{"formula": "scheelite-type KReO4", "xc": "HSE06", "computed VBM–CBM gap [eV]": 5.62}